Computed values

Q³ α-cristobalite SiO$_2$(101) surface (4.9 SiOH nm⁻²), band of the O-H stretch of hydrogen-bonded OH bonded to Si (one mode per cell) at the reacting site after the step Hf-O-H* + Hf(NMe2)4 → Hf-O-Hf(NMe2)3* + HNMe2 (earlier: HfCl4 binds at O-H and loses Cl as HCl, then H2O replaces the grafted group's Cl with OH, releasing HCl (three times)), 1.6 nm² surface cell / rev-vdW-DF2 (remark: not checked against measurements; the product may have lower forms) / out-of-plane IR intensity per cell: 1300 km/mol